With r2SCAN on r2SCAN+rVV10 geometries, we obtain for a free-standing (100) film of 6 cation layers cut from rutile (P42/mnm) TiO2 (2×2 cell, with 8 H2O taken up on each face per 54 Å² cell) (remark: not checked against measurements; these methods wrongly put other TiO2 phases below rutile) an energy with respect to bulk rutile (P42/mnm) and gas-phase H₂O at 0 K of -278.4 meV per cation.